## a single Ti adatom at an A step (with a square microfacet) of Co(0001)
RPBE results
remark: the same calculation in r2SCAN+rVV10 missed its lab check on barriers
hopping barrier on the upper terrace: 0.159 eV
hopping barrier along the step's foot: 0.220 eV
barrier for descending the step by exchange, from its upper edge: 0.316 eV
Ehrlich-Schwoebel barrier by exchange (descent saddle less terrace saddle): 0.503 eV

## rutile titanium(IV) oxide (space group P4₂/mnm, tetragonal), gallium atom occupying a titanium lattice site paired with a gallium atom occupying a titanium lattice site, charge -1, spin 1/2, about C2 symmetry, nucleus: Ti with 6 O at 1.92 to 2.01 Å, 4.53 Å from the atom with the most spin, mean of 2 alike
r2SCAN on HSE06 geometries results
remark: this charge is never the stable one; in a test radical the isotropic part was over 25% off the all-electron value
isotropic ⁴⁷Ti hyperfine coupling a: -0.33 MHz
axial ⁴⁷Ti hyperfine coupling b (A∥ = a + 2b): -0.12 MHz

## reaction Al(N(CH3)2)2(iPr-amd)* → Al(N(CH3)2)2* + iPr-amd* on Al/Cu-terminated θ-CuAl2(101), iPr-amd: N,N'-diisopropylacetamidinate
RPBE//rev-vdW-DF2 results
remark: the surface itself rearranges; DFT didn't follow the whole path; the reactant is unbound in this method, so this means little
activation barrier from the adsorbed reactant: 1.55 eV

## amorphous La2Si2O7, reaction Si-O + H2S → Si-SH + H-O of one molecule with one Si-O bond, at one 1.58 Å bond picked for a low product, with the attacked Si bonded to 4 O, and the leaving O to 1 Si and 2 La at angles of 103° and 147° to the bond
PBE0-D3(BJ) on r2SCAN+rVV10 geometries results
remark: the same calculation in r2SCAN+rVV10 missed its lab check on reaction energies; a learned potential made the glass; other bonds change too; the search is unsure in glasses with a metal; the molecule falls apart with no barrier; the attacked bond doesn't fully break
reaction energy (from the free gas and the empty glass, negative if favourable): 0.41 eV

## elemental ruthenium (space group P6₃/mmc, hexagonal), pair of off-center substitutional Cl atoms on Ru sites, 96-site supercell, 2.81 Å apart, on lattice sites 2.65 Å apart, sharing no host neighbours, each Cl beside 4 Ru
RPBE on rescaled r2SCAN geometries results
remark: the same calculation in r2SCAN missed its lab check on indium's pairs in Cu and Ag; may include binding to the vacancy beside Cl
binding energy (positive if they attract): 1.067 eV

## single Al adatom at an A-type step on Al(111) with Mg in every other edge site
transition-state theory on RPBE with r2SCAN+rVV10's prefactor results
remark: the same calculation in r2SCAN+rVV10 missed its lab check on barriers; the adatom is metastable, as it's lower once it enters or rearranges the surface; the added element's arrangement is assumed; the prefactor is assumed, and may be tenfold off; only a scale, as the barrier is under 3 kT
rate per path of descending the step by exchange (250 °C): 3.1e+11 s⁻¹
rate per path of descending the step by exchange (400 °C): 5.4e+11 s⁻¹

## monolayer MgCl₂ sliding on monolayer PtSe₂ from the antiparallel AbC AcB to the antiparallel AbC BaC configuration, sites lettered from the bottom, anions in capitals, strained to a common lattice
LDA results
remark: not checked against measurements
peak interlayer shear stress (out of AbC BaC stacking): 251 MPa

## divanadium nitride (space group P3̄1m, trigonal), F at a vacancy trap on the V sublattice, F next to 3 V and 1 N, including the vacancy's formation, F taken from HF with release of H2, removed V referred to the pure element
PBEsol on rescaled r2SCAN geometries results
remark: not checked against measurements
solution energy (without zero-point energy): 3.57 eV
solution energy (with zero-point energy from r2SCAN): 3.51 eV